## otherwise H-terminated Ge(001)-(2×1), reaction Sb(CH3)3(g) → Sb(CH3)2* + CH3* (dissociative adsorption) at the two atoms of one dimer (bare Ge and bare Ge), periodic surface cell, 2.56 nm²
r2SCAN+rVV10 results
remark: one fragment hasn't reached its own site; other bonds change too
zero-point energy correction to the reaction energy from the separated reactants to the product: 0.06 eV

## glassy In2O3, reaction In-O + HBr → In-Br + H-O of one molecule with one In-O bond, one bond chosen for a low-lying TS, d(In–O) = 2.06 Å, ∠In–O–In = 119° and 122° from this bond, 5 O on the attacked In, 3 In on the leaving O
r2SCAN+rVV10 results
remark: a learned potential made the glass; other bonds change too; the molecule falls apart with no barrier; the attacked bond doesn't fully break; includes a lasting rearrangement of the glass
ΔZPE of reaction (vs. free molecule + bare glass): 0.17 eV

## hydroxylated α-Al2O3(1-102) with 4.1 terminal and 4.1 bridging OH per nm², reaction O-H* + TiCl4 → O-TiCl3* + HCl (first ligand exchange), slab area 1.22 nm² per cell
r2SCAN+rVV10 results
remark: other bonds change too
ZPE correction to the reaction energy from separated reactants to separated products: -0.08 eV

## glassy MgAl2O4, reaction Mg-O + HF → Mg-F + H-O of one molecule with one Mg-O bond, one scissile bond of 2.01 Å picked for a low-energy TS, attacked Mg centre bearing 5 O, departing O bearing 2 Al and 1 Mg at 98° and 151° to the scissile bond
r2SCAN+rVV10 results
remark: a learned potential made the glass; other bonds change too; the attacked bond doesn't fully break
ΔZPE of reaction (vs. free molecule + bare glass): 0.10 eV

## glassy InGaZnO4, reaction Zn-O + HBr → Zn-Br + H-O of one molecule with one Zn-O bond, typical 1.97 Å bond, attacked Zn [4 O], leaving O [1 Zn, 1 Ga, 2 In, 104°, 106° and 112° to the bond]
r2SCAN+rVV10 results
remark: a learned potential made the glass; other bonds change too; the molecule falls apart with no barrier; includes a lasting rearrangement of the glass
ΔZPE of reaction (vs. free molecule + bare glass): 0.19 eV

## glassy Y2O3, reaction Y-O + HBr → Y-Br + H-O of one molecule with one Y-O bond, one typical site: 2.21 Å bond, attacked Y with 6 O neighbors, leaving O with 4 Y neighbors, angles to the bond 100°, 104° and 123°
r2SCAN+rVV10 results
remark: a learned potential made the glass; other bonds change too; the molecule falls apart with no barrier; the attacked bond doesn't fully break
ΔZPE of reaction (vs. free molecule + bare glass): 0.17 eV

## clean GaN(000-1)-(2×2) surface with Ga adatoms, reaction Zn(C2H5)2(g) → ZnC2H5* + C2H5* (dissociative adsorption; ZnC2H5 goes to the N rest atom and C2H5 to the Ga adatom) at an adatom and the nearest rest atom (bare Ga and bare N), periodic surface cell, 1.05 nm²
r2SCAN+rVV10 results
zero-point energy correction to the reaction energy from the separated reactants to the product: 0.04 eV

## hydroxylated monoclinic HfO2 (001) with a bridging OH density of 7.6 nm⁻², reaction O-H* + Zr(NMe2)4 → O-Zr(NMe2)3* + HNMe2 (first ligand exchange), slab area 1.06 nm² per cell
r2SCAN+rVV10 results
ZPE correction to the reaction energy from separated reactants to separated products: 0.00 eV

## Ru(10-10) with 4.4 F per nm² on its terrace, etch step *RuO3 + *F → RuO3F(g) (the Ru is an adatom, and takes F from the terrace), 0.92 nm² cell
r2SCAN+rVV10 results
remark: r2SCAN+rVV10's magnetism here may be an artefact; the open-shell product is less sure
ΔE_ZPE for the reaction to the separated products: -0.01 eV

## diamond(100)-(2×1) with H on both atoms of every dimer, one each, etch step (*C)2(*CH)CH + H2O2(g) → (*C)2CH(OH) + *CH(OH) (H2O2 breaking the C-C dimer bond), 1.01 nm^2 surface supercell
r2SCAN+rVV10 results
zero-point energy correction to the reaction energy, from separated reactants to product: 0.22 eV

## Si0.5Ge0.5(100)-(2×1), with one H on each dimer atom, etch step (*Si)GeH3 + H(g) → *Si• + GeH4(g) (H• breaking the last Ge-Si back bond, from the Ge side; once the site has reacted with 2 H2), at a site with one Ge that starts bonded to H at 1.53, H at 1.53, H at 1.54 and Si at 2.40 Å, whose 2.40 Å bond breaks, 1.22 nm² cell
r2SCAN+rVV10 results
remark: may include the relief of strain in an etched pit; one random arrangement of the alloy
ZPE correction to the reaction energy (separated reactants → separated products): 0.15 eV

## a-Si:H (10% H, H12Si108 cell), reaction Si-Si + HBr → Si-Br + H-Si of one molecule with one Si-Si bond, attack on Si with 4 Si neighbours at one 2.43 Å bond chosen for a low-lying transition state, the departing Si having 4 Si neighbours at 94°, 104° and 126° to the bond
r2SCAN+rVV10 results
remark: a learned potential made the glass; other bonds change too; some cells of the glass have a lower form
ΔZPE of reaction (vs. free molecule + bare glass): 0.03 eV

## bare hexagonal La2O3(0001), etch step SF4(g) → F (on 3 La) + SF3 (on 2 La and 1 O), with the surface's La-O formed (SF4 breaking its S-F bond), 1.20 nm² cell
r2SCAN+rVV10 results
ZPE correction to the reaction energy (separated reactants → product): 0.03 eV

## clean (111) surface of Pt, reaction SiHMe3 → SiMe3* + H* (dissociative adsorption), periodic surface cell, 1.07 nm²
r2SCAN+rVV10 results
remark: its electronic state is in doubt
zero-point energy correction to the reaction energy from the separated reactants to the product: -0.06 eV

## (2×1)-reconstructed Si(100) surface with one NH2/H pair on every dimer and all NH2 on the same side of the row, etch step (*Si)2(*SiH)Si(NH2) + HBr(g) → (*Si)2(*SiH)SiBr + NH3(g) (HBr replacing NH2), supercell cross-section 1.18 nm²
r2SCAN+rVV10 results
ZPE correction to the reaction energy (separated reactants → separated products): 0.09 eV

## glassy AlN, reaction Al-N + CH3OH → Al-OCH3 + H-N of one molecule with one Al-N bond, at one 1.86 Å bond chosen for a low-lying TS, where the attacked Al has 4 N neighbors and the leaving N has 4 Al, at 86°, 107° and 162° to the bond
r2SCAN+rVV10 results
remark: a learned potential made the glass; other bonds change too; the molecule falls apart with no barrier; the attacked bond doesn't fully break
ΔZPE of reaction (vs. free molecule + bare glass): 0.12 eV